{"formula": "MgAg2SnS4", "sg": "P-42m, #111", "case": "-3% biaxial (001) strain at constant perpendicular cell length", "xc": "r2SCAN", "strain energy [meV atom⁻¹]": 17.30, "half-trace of the in-plane stress tensor (compression negative) [GPa]": -4.129}
{"formula": "RhNi2Sn", "sg": "P4/mmm, #123", "xc": "MACE-MPA-0 (machine-learned potential)", "atomic volume [A^3/atom]": 14}